First-principles data

## O₄Ra₃Sr₃Te₂ in P-1, No. 2
r2SCAN results
volume: 31 Å³ per atom